bixbyite In2O3, germanium interstitial migration, path: the lowest for long-range travel, charge +4 / r2SCAN meta-GGA (remark: depends on the cell's size; a rival form or path lies close; not checked against measurements) / diffusion barrier at -1.5% volume change under isotropic (hydrostatic) strain: 1.146 eV / diffusion barrier at +1.5% volume change under isotropic (hydrostatic) strain: 1.280 eV / activation energy for migration in the most favorable orientation, (001) biaxial strain of -2%: 0.905 eV / activation energy for migration in the most favorable orientation, (001) biaxial strain of +2%: 0.929 eV / migration energy at -1% strain under uniaxial stress along [110], most favorable orientation: 1.065 eV / migration energy at +1% strain under uniaxial stress along [110], most favorable orientation: 1.164 eV